Computed values

- wurtzite AlN alloyed with Y at 25% of the cation sites, fully relaxed, single Al36Y12N48 SQS, single domain: LDA (remark: not checked against measurements) piezoelectric stress constant e33 2.13 C/m², piezoelectric stress constant e31 -0.83 C/m², piezoelectric stress constant e15 -0.45 C/m², effective piezoelectric stress coefficient e31,f of a clamped film -1.88 C/m²
- wurtzite AlN alloyed with Y at 16.7% of the cation sites, (0001) film, equibiaxial strain +3%, one SQS realization (Al40Y8N48), single polarization domain: LDA (remark: not checked against measurements) piezoelectric stress constant e33 2.60 C/m², piezoelectric stress constant e31 -0.63 C/m², piezoelectric stress constant e15 -0.21 C/m², effective piezoelectric stress coefficient e31,f of a clamped film -1.96 C/m²
- O-deficient orthorhombic Pca2_1 Hf0.5Zr0.5O2 with uncompensated vacancies on 3.12% of the O sites, biaxially strained (0%) (111) film, one Hf16Zr16O62 special quasi-random supercell, monodomain state, direction 1 the long axis and direction 3 the polar axis, with P measured from fluorite: r2SCAN+rVV10 (remark: not checked against measurements) piezoelectric stress constant e33 -1.85 C/m², piezoelectric stress constant e31 -1.42 C/m², piezoelectric stress constant e32 -1.59 C/m², piezoelectric stress constant e15 -0.21 C/m², piezoelectric stress constant e24 0.67 C/m²
- wurtzite Al0.67Sc0.33N alloyed with Ga at 16.7% of the cation sites, (0001) film, equibiaxial strain +1%, one SQS realization (Al24Sc16Ga8N48), single polarization domain: r2SCAN (remark: not checked against measurements) piezoelectric stress constant e33 2.59 C/m², piezoelectric stress constant e31 -0.64 C/m², piezoelectric stress constant e15 -0.17 C/m², effective piezoelectric stress coefficient e31,f of a clamped film -2.30 C/m²
- polar orthorhombic (Pca21) HfO2 with Al on 12.5% of the cation sites and compensating vacancies on 3.12% of the O sites, (111) film at -2% biaxial strain, one quasi-random Hf28Al4O62 cell, single domain, axis 1 the long one and 3 along the polarization as counted from fluorite: r2SCAN (remark: not checked against measurements; a more distorted form of the stress-free polar phase is lower) piezoelectric stress constant e33 -2.05 C/m², piezoelectric stress constant e31 -1.37 C/m², piezoelectric stress constant e32 -1.33 C/m², piezoelectric stress constant e15 0.07 C/m², piezoelectric stress constant e24 0.87 C/m²
- polar Pca2₁ Hf0.5Zr0.5O2 with cation-site fractions of 3.12% In and 3.12% Ta, 0 GPa, Hf15Zr15InTaO64 quasirandom supercell, single configuration, single domain, 1-axis on the long axis, 3-axis on the polarization vector as defined from cubic fluorite: LDA (remark: not checked against measurements) piezoelectric stress constant e33 -1.61 C/m², piezoelectric stress constant e31 -1.37 C/m², piezoelectric stress constant e32 -1.52 C/m², piezoelectric stress constant e15 -0.18 C/m², piezoelectric stress constant e24 0.73 C/m²
- indium-doped wurtzite AlN, 8.33% of cation sites, column-ordered along the c direction, unstrained single-domain Al44In4N48 supercell: r2SCAN (remark: not checked against measurements) piezoelectric stress constant e33 1.39 C/m², piezoelectric stress constant e31 -0.58 C/m², piezoelectric stress constant e15 -0.32 C/m², effective piezoelectric stress coefficient e31,f of a clamped film -0.96 C/m²
- wurtzite GaN alloyed with La at 8.33% of the cation sites, (0001) film, equibiaxial strain -1%, one SQS realization (Ga44La4N48), single polarization domain: LDA (remark: not checked against measurements) piezoelectric stress constant e33 0.86 C/m², piezoelectric stress constant e31 -0.61 C/m², piezoelectric stress constant e15 -0.46 C/m², effective piezoelectric stress coefficient e31,f of a clamped film -0.89 C/m²
- aluminum- and silicon-doped Pca2_1 Hf0.5Zr0.5O2 with the two dopants on 6.25% and 3.12% of the cation sites respectively and 1.56% of the O sites vacant for charge compensation, 0 GPa, Zr15Hf14Al2SiO63 quasirandom supercell, single configuration, single domain, 1-axis on the long axis, 3-axis on the polarization vector as defined from cubic fluorite: r2SCAN (remark: not checked against measurements; the polar phase is strongly distorted) piezoelectric stress constant e33 -1.59 C/m², piezoelectric stress constant e31 -2.04 C/m², piezoelectric stress constant e32 -1.52 C/m², piezoelectric stress constant e15 -0.40 C/m², piezoelectric stress constant e24 0.81 C/m²
- wurtzite AlN alloyed with Gd at 33.3% of the cation sites, (0001) film, equibiaxial strain +2%, one SQS realization (Al32Gd16N48), single polarization domain: r2SCAN (remark: not checked against measurements) piezoelectric stress constant e33 2.08 C/m², piezoelectric stress constant e31 -0.63 C/m², piezoelectric stress constant e15 -0.29 C/m², effective piezoelectric stress coefficient e31,f of a clamped film -1.66 C/m²
- polar Pca2₁ ZrO2 containing Cr on 12.5% of cation sites together with compensating O-site vacancies on 3.12% of O sites, 0 GPa, Zr28Cr4O62 quasirandom supercell, single configuration, single domain, 1-axis on the long axis, 3-axis on the polarization vector as defined from cubic fluorite: HSE06 (remark: not checked against measurements) piezoelectric stress constant e33 -1.04 C/m², piezoelectric stress constant e31 -1.17 C/m², piezoelectric stress constant e32 -1.32 C/m², piezoelectric stress constant e15 -0.14 C/m², piezoelectric stress constant e24 0.58 C/m²
- polar Pca2₁ Hf0.5Zr0.5O2 containing Mg on 6.25% of cation sites together with compensating O-site vacancies on 3.12% of O sites, biaxially strained (+2%) (001) film, one Hf15Zr15Mg2O62 special quasi-random supercell, monodomain state, direction 1 the long axis and direction 3 the polar axis, with P measured from fluorite: r2SCAN+rVV10 (remark: not checked against measurements) piezoelectric stress constant e33 -1.40 C/m², piezoelectric stress constant e31 -1.97 C/m², piezoelectric stress constant e32 -1.44 C/m², piezoelectric stress constant e15 -0.26 C/m², piezoelectric stress constant e24 0.54 C/m²
- wurtzite ZnO with Li on 4.17% of the cation sites and Al on 4.17% of the cation sites, stress-free, one quasi-random Zn44Li2Al2O48 cell, single domain: LDA (remark: not checked against measurements) piezoelectric stress constant e33 1.30 C/m², piezoelectric stress constant e31 -0.68 C/m², piezoelectric stress constant e15 -0.52 C/m², effective piezoelectric stress coefficient e31,f of a clamped film -1.34 C/m²
- Ce-alloyed polar Pca2₁ HfO2 with Ce on 18.8% of cation sites, 0 GPa, Hf26Ce6O64 quasirandom supercell, single configuration, single domain, 1-axis on the long axis, 3-axis on the polarization vector as defined from cubic fluorite: PBEsol (remark: not checked against measurements) piezoelectric stress constant e33 -1.32 C/m², piezoelectric stress constant e31 -1.09 C/m², piezoelectric stress constant e32 -1.22 C/m², piezoelectric stress constant e15 -0.09 C/m², piezoelectric stress constant e24 0.69 C/m²
- polar orthorhombic (Pca21) ZrO2 with Y on 6.25% of the cation sites and Nb on 6.25% of the cation sites, (001) film at +2% biaxial strain, one quasi-random Zr28Y2Nb2O64 cell, single domain, axis 1 the long one and 3 along the polarization as counted from fluorite: r2SCAN (remark: not checked against measurements) piezoelectric stress constant e33 -2.49 C/m², piezoelectric stress constant e31 -4.23 C/m², piezoelectric stress constant e32 -2.69 C/m², piezoelectric stress constant e15 -0.73 C/m², piezoelectric stress constant e24 0.51 C/m²
- polar Pca2₁ ZrO2 containing Lu on 6.25% of cation sites together with compensating O-site vacancies on 1.56% of O sites, biaxially strained (+2%) (111) film, one Zr30Lu2O63 special quasi-random supercell, monodomain state, direction 1 the long axis and direction 3 the polar axis, with P measured from fluorite: LDA (remark: not checked against measurements) piezoelectric stress constant e33 -1.18 C/m², piezoelectric stress constant e31 -1.03 C/m², piezoelectric stress constant e32 -1.60 C/m², piezoelectric stress constant e15 -0.11 C/m², piezoelectric stress constant e24 0.89 C/m²
- wurtzite Zn0.67Mg0.33O with gallium substituted on 12.5% of cation sites and a compensating cation-vacancy concentration of 6.25% of cation sites, fully relaxed, single Zn23Mg16Ga6O48 SQS, single domain: HSE06 (remark: not checked against measurements) piezoelectric stress constant e33 1.52 C/m², piezoelectric stress constant e31 -0.57 C/m², piezoelectric stress constant e15 -0.37 C/m², effective piezoelectric stress coefficient e31,f of a clamped film -1.47 C/m²
- wurtzite GaN alloyed with Gd at 33.3% of the cation sites, (0001) film, equibiaxial strain 0%, one SQS realization (Ga32Gd16N48), single polarization domain: PBEsol (remark: not checked against measurements) piezoelectric stress constant e33 1.62 C/m², piezoelectric stress constant e31 -0.65 C/m², piezoelectric stress constant e15 -0.35 C/m², effective piezoelectric stress coefficient e31,f of a clamped film -1.51 C/m²
- wurtzite AlN with Be on 12.5% of the cation sites and Zr on 12.5% of the cation sites, stress-free, one quasi-random Al36Be6Zr6N48 cell, single domain: r2SCAN+rVV10 (remark: not checked against measurements; linear only in small strains; functionals disagree widely) piezoelectric stress constant e33 0.77 C/m²
- O-deficient orthorhombic Pca2_1 ZrO2 with uncompensated vacancies on 3.12% of the O sites, (001) film, ε_biaxial = -2%, Zr32O62 per cell, monodomain, long axis ∥ x_1, P (vs. fluorite) along +x_3: LDA (remark: not checked against measurements) piezoelectric stress constant e33 -1.64 C/m², piezoelectric stress constant e31 -0.66 C/m², piezoelectric stress constant e32 -1.80 C/m², piezoelectric stress constant e15 -0.03 C/m², piezoelectric stress constant e24 0.91 C/m²
- polar Pca2₁ Hf0.5Zr0.5O2 containing Gd on 6.25% of cation sites together with compensating O-site vacancies on 1.56% of O sites, biaxially strained (+3%) (111) film, one Hf15Zr15Gd2O63 special quasi-random supercell, monodomain state, direction 1 the long axis and direction 3 the polar axis, with P measured from fluorite: PBEsol (remark: not checked against measurements) piezoelectric stress constant e33 -2.18 C/m², piezoelectric stress constant e31 -3.65 C/m², piezoelectric stress constant e32 -2.96 C/m², piezoelectric stress constant e15 -0.48 C/m², piezoelectric stress constant e24 0.81 C/m²
- magnesium- and zirconium-codoped wurtzite Al0.75Sc0.25N, with 8.33% and 8.33% of cation sites occupied, respectively, fully relaxed, single Al28Sc12Zr4Mg4N48 SQS, single domain: r2SCAN+rVV10 (remark: not checked against measurements) piezoelectric stress constant e33 2.75 C/m², piezoelectric stress constant e31 -0.76 C/m², piezoelectric stress constant e15 -0.26 C/m², effective piezoelectric stress coefficient e31,f of a clamped film -2.69 C/m²
- wurtzite GaN alloyed with Y at 16.7% of the cation sites, (0001) film, equibiaxial strain +1%, one SQS realization (Ga40Y8N48), single polarization domain: PBEsol (remark: not checked against measurements) piezoelectric stress constant e33 1.57 C/m², piezoelectric stress constant e31 -0.51 C/m², piezoelectric stress constant e15 -0.27 C/m², effective piezoelectric stress coefficient e31,f of a clamped film -1.16 C/m²
- Si-alloyed polar Pca2₁ HfO2 with Si on 6.25% of cation sites, biaxially strained (+1%) (001) film, one Hf30Si2O64 special quasi-random supercell, monodomain state, direction 1 the long axis and direction 3 the polar axis, with P measured from fluorite: LDA (remark: not checked against measurements) piezoelectric stress constant e33 -1.66 C/m², piezoelectric stress constant e31 -1.94 C/m², piezoelectric stress constant e32 -1.31 C/m², piezoelectric stress constant e15 -0.41 C/m², piezoelectric stress constant e24 0.82 C/m²